DFT results

[r²SCAN] amorphous InGaZnO4, In atom (bonded to 5 O; to 6 O without the defect; 2.33 Å from the defect) at an O vacancy (charge +2; the missing O was bonded to 1 In, 2 Ga and 1 Zn; nearest metals Ga at 2.2 Å, Ga at 2.2 Å, In at 2.3 Å, Zn at 2.7 Å and In at 3.3 Å) (remark: such values missed their lab check, which had only other elements; a learned potential made the glass): quadrupole coupling constant C_Q of ¹¹⁵In = -124 MHz, η (EFG) = 0.80